Calculated properties

Formula & System & Theory & Remark & Result \\
\hline
Co(CH2CCH2)(CO)3 adsorbed on Co(0001) & - & rev-vdW-DF2 & this method missed its lab check & E$_{form}$ using solid Co and CH$_{4}$, H$_{2}$O and H$_{2}$ gases as references 6.64 eV \\
O_i in amorphous InGaZnO$_{4}$ with a low mass density of 4.75 g/cm³ & at a site where it rests at charge 0 as a peroxide ion, with O bonded to Ga at 1.90 Å, In at 2.28 Å, and O bonded to Zn at 2.15 Å, In at 2.25 Å, In at 2.26 Å, Fermi level at the conduction band minimum, against ½O2 & HISS & a learned potential made the glass; not checked against measurements, and a related check on crystals missed; one site in one model & E$_{form}$, charge state 0 0.79 eV \\